monoclinic CsRbCdSn (P2_1/m, #11) by r2SCAN -> volume 44.3 Å³ per atom
tetragonal LaGdTl6 (P4/mmm, #123) by r2SCAN -> volume 27.8 Å³ per atom